Computed values

Pd8Al2Si [C2/m] | DFT-r2SCAN | average QTAIM atomic volume of Pd: 17.6 Å3 | average QTAIM atomic volume of Al: 5.9 Å3 | average QTAIM atomic volume of Si: 9.9 Å3
orthorhombic Ta₂Nb₁₀RuAu₃ [Pmmm, no. 47] | DFT-r2SCAN | average QTAIM atomic volume of Ta: 16.6 Å3 | average QTAIM atomic volume of Nb: 15.8 Å3 | average QTAIM atomic volume of Ru: 21.2 Å3 | average QTAIM atomic volume of Au: 22.8 Å3
triclinic C₅H₁₀N₁₀O₂ [P1̄, no. 2] | r2SCAN+rVV10 | average QTAIM atomic volume of C: 7.7 Å3 | average QTAIM atomic volume of H: 5.1 Å3 | average QTAIM atomic volume of O: 15.4 Å3 | average QTAIM atomic volume of N: 13.6 Å3
monoclinic ZrTe₂ [C2/m, no. 12] | r2SCAN+rVV10 | average QTAIM atomic volume of Zr: 15.3 Å3 | average QTAIM atomic volume of Te: 32.4 Å3
orthorhombic La₂Co₃Si₅ [Ibam, no. 72] | DFT-r2SCAN | average QTAIM atomic volume of La: 19.4 Å3 | average QTAIM atomic volume of Co: 14.3 Å3 | average QTAIM atomic volume of Si: 15.9 Å3
orthorhombic Pd₅AuBi₂ [Pmma, no. 51] | DFT-r2SCAN | average QTAIM atomic volume of Pd: 16.9 Å3 | average QTAIM atomic volume of Au: 19.3 Å3 | average QTAIM atomic volume of Bi: 19.5 Å3
Li3CmTe3 [R-3] | r2SCAN+rVV10 | average QTAIM atomic volume of Li: 4.0 Å3 | average Bader volume of Cm: 22.0 Å3 | average QTAIM atomic volume of Te: 53.7 Å3
monoclinic Pd₈Ga₂B [C2/m, no. 12] | DFT-r2SCAN | average QTAIM atomic volume of Pd: 15.7 Å3 | average QTAIM atomic volume of Ga: 11.5 Å3 | average QTAIM atomic volume of B: 7.2 Å3
tetragonal Ba₂H₂Po [I4/mmm, no. 139] | r2SCAN+rVV10 | average QTAIM atomic volume of Ba: 28.3 Å3 | average QTAIM atomic volume of H: 13.5 Å3 | average QTAIM atomic volume of Po: 53.2 Å3
rhombohedral Tl₃La(BO₃)₄ [R32, no. 155] | DFT-r2SCAN | average QTAIM atomic volume of Tl: 15.5 Å3 | average QTAIM atomic volume of La: 19.2 Å3 | average QTAIM atomic volume of B: 1.6 Å3 | average QTAIM atomic volume of O: 14.7 Å3
monoclinic Ti₂CuZn₈ [C2/m, no. 12] | DFT-r2SCAN | average QTAIM atomic volume of Ti: 12.0 Å3 | average QTAIM atomic volume of Cu: 13.4 Å3 | average QTAIM atomic volume of Zn: 15.0 Å3
cubic HfNi₄Ag [F4̄3m, no. 216] | DFT-r2SCAN | average QTAIM atomic volume of Hf: 12.7 Å3 | average QTAIM atomic volume of Ni: 12.1 Å3 | average QTAIM atomic volume of Ag: 16.1 Å3